Calculations on ordered Sn0.4Ge0.6Te (C2/m, monoclinic) (biaxially strained by +1% in the (001) plane) with MACE-MPA-0 (machine-learned potential) yield an energy relative to the unstrained cell of 1.408 meV/atom and a mean in-plane stress, positive in tension of 0.768 GPa.
Calculations on NaCd (Pmmn, orthorhombic) (-1.2% uniaxial strain parallel to [100]) with MACE-MPA-0 (machine-learned potential) (remark: doubtful: it relaxed to a cell whose proportions differ from the given one's by over 8%) yield an energy relative to the unstrained cell of 0.075 meV/atom and a uniaxial stress, positive in tension of -0.076 GPa.
With CHGNet 0.3.0+D3(BJ) (machine-learned potential), we obtain for ordered Sn0.125Si0.875C (Cm, monoclinic) (shear strain of +1.5% between the [001] and [010] directions) an energy relative to the unstrained cell of 0.335 meV/atom and a shear stress of 0.715 GPa.
Calculations on ordered TaAs0.5P0.5 (P-6m2, hexagonal) (+2% uniaxial strain parallel to [11-20]) with SevenNet-0 (machine-learned potential) yield an energy relative to the unstrained cell of 2.934 meV/atom and a uniaxial stress, positive in tension of 2.808 GPa.
With PET-OMAD-S+D3(BJ) (machine-learned potential), we obtain for Ti4AlN3 (P63/mmc, hexagonal) (biaxially strained by +3% in the (0001) plane) an energy relative to the unstrained cell of 21.64 meV/atom and a mean in-plane stress, positive in tension of 10.27 GPa.
With PET-OMat-S (machine-learned potential), we obtain for Pt2Ni3Cu5 (C2/m, monoclinic) (-1.5% uniaxial strain parallel to [100]) an energy relative to the unstrained cell of 1.889 meV/atom and a uniaxial stress, positive in tension of -3.284 GPa.
With Stillinger-Weber (force field), we obtain for zinc sulfide (ZnS) (P63mc, hexagonal) (biaxially strained by +4.5% in the (0001) plane) an energy relative to the unstrained cell of 25.57 meV/atom and a mean in-plane stress, positive in tension of 5.158 GPa.
Calculations on ordered Sn0.25Si0.75O2 (Immm, orthorhombic) (biaxially strained by -3% in the (010) plane) with MACE-MPA-0 (machine-learned potential) yield an energy relative to the unstrained cell of 34.74 meV/atom and a mean in-plane stress, positive in tension of -21.30 GPa.
Calculations on In2GaSb3 (Imm2, orthorhombic) (+1.6% axial strain along [010] at fixed cross-section) with DFT-PBEsol yield an energy relative to the unstrained cell of 1.593 meV/atom and a uniaxial stress, positive in tension of 1.286 GPa.
Calculations on ordered BaZr0.5Ti0.5O3 (P4/mmm, tetragonal) (biaxially strained by -1.5% in the (001) plane) with PET-OMat-S (machine-learned potential) yield an energy relative to the unstrained cell of 6.509 meV/atom and a mean in-plane stress, positive in tension of -5.049 GPa.
Calculations on ordered Cd0.25Zn0.75S0.875Se0.125 (Cm, monoclinic) (biaxially strained by -0.75% in the (010) plane) with Stillinger-Weber (force field) yield an energy relative to the unstrained cell of 1.026 meV/atom and a mean in-plane stress, positive in tension of -1.031 GPa.
With PET-MAD-S 1.6 (machine-learned potential), we obtain for PbCd2F6 (I4/mmm) (-1.5% biaxial strain in the (001) plane) an energy relative to the unstrained cell of 3.263 meV/atom and a mean in-plane stress, positive in tension of -2.456 GPa.
Calculations on VTaO4 (I-4m2, tetragonal) (biaxially strained by -3% in the (110) plane) with MACE-MPA-0 (machine-learned potential) yield an energy relative to the unstrained cell of 12.70 meV/atom and a mean in-plane stress, positive in tension of -5.285 GPa.
Calculations on Mo3Ru6Ni (P3m1) (+1% uniaxial strain along [1-100]) with PET-OMat-S (machine-learned potential) yield an energy relative to the unstrained cell of 0.748 meV/atom and a uniaxial stress, positive in tension of 2.446 GPa.
With MACE-MPA-0 (machine-learned potential), we obtain for monoclinic zirconia (P21/c, monoclinic) (+1% uniaxial strain parallel to [001]) an energy relative to the unstrained cell of 0.827 meV/atom and a uniaxial stress, positive in tension of 2.193 GPa.
With PBE+D3(BJ), we obtain for alpha-magnesium chloride (R-3m, rhombohedral) (biaxially strained by +1.2% in the (0001) plane) an energy relative to the unstrained cell of 1.606 meV/atom and a mean in-plane stress, positive in tension of 0.992 GPa.
With Stillinger-Weber (force field), we obtain for ordered Cd0.5Zn0.5S0.5Se0.5 (P3m1, trigonal) (biaxially strained by +2.4% in the (0001) plane) an energy relative to the unstrained cell of 11.55 meV/atom and a mean in-plane stress, positive in tension of 3.179 GPa.
Calculations on B20 cobalt monosilicide (P213, cubic) (-3% axial strain along [001] at fixed cross-section) with GFN1-xTB (tight binding) yield an energy relative to the unstrained cell of 11.44 meV/atom and a uniaxial stress, positive in tension of -11.22 GPa.
With DFT-PBEsol, we obtain for Al4PAs2Sb (Pmm2) (+2% biaxial strain in the (001) plane) an energy relative to the unstrained cell of 5.757 meV/atom and a mean in-plane stress, positive in tension of 1.927 GPa.
Calculations on Sn2Si4C3Ge3 (P3m1, trigonal) ((0001)-plane biaxial strain: +3.6%, cell clamped out of plane) with rev-vdW-DF2 (remark: doubtful) yield an energy relative to the unstrained cell of 23.77 meV/atom and a mean in-plane stress, positive in tension of 6.138 GPa.
Calculations on cobalt(II) telluride (CoTe) (P63/mmc, hexagonal) ((0001)-plane biaxial strain: +1.5%, cell clamped out of plane) with MACE-MPA-0 (machine-learned potential) yield an energy relative to the unstrained cell of 5.748 meV/atom and a mean in-plane stress, positive in tension of 3.358 GPa.
Calculations on Sc5In2N7 (R-3m) (+2.25% biaxial strain in the (0001) plane, other dimensions held) with PET-OMat-S (machine-learned potential) yield an energy relative to the unstrained cell of 16.81 meV/atom and a mean in-plane stress, positive in tension of 9.599 GPa.
Calculations on ordered Sc0.5In0.5N (Cm, monoclinic) (-2.25% uniaxial strain parallel to [010]) with BLYP yield an energy relative to the unstrained cell of 5.724 meV/atom and a uniaxial stress, positive in tension of -6.504 GPa.
Calculations on ordered Mg0.2Zn0.8S0.6Se0.4 (R3m, rhombohedral) (+2.4% axial strain along [1-100] at fixed cross-section) with PET-MAD-S 1.6 (machine-learned potential) yield an energy relative to the unstrained cell of 3.952 meV/atom and a uniaxial stress, positive in tension of 2.451 GPa.